According to DFT (r2SCAN), NbFeCoGa (F-43m) has a nearest neighbours (Fe–Ga) of 2.58 Å, a nearest neighbours (Nb–Co) of 2.58 Å and a nearest neighbours (Nb–Fe) of 2.58 Å.
At the DFT (r2SCAN) level, Mn4ZnGeN2 (P-6m2) shows a nearest neighbours (Mn–N) of 2.05 Å, a nearest neighbours (Mn–Ge) of 2.66 Å and a nearest neighbours (Mn–Zn) of 2.72 Å.
According to DFT (r2SCAN), Mg2RhCu2 (R-3m) has a nearest neighbours (Cu–Cu) of 2.55 Å and a nearest neighbours (Mg–Rh) of 2.60 Å.
According to r²SCAN+U, BaCuCr2O8 (P-1) has a nearest neighbours (Cr–O) of 1.62 Å, a nearest neighbours (Cu–O) of 1.96 Å and a nearest neighbours (Ba–O) of 2.88 Å.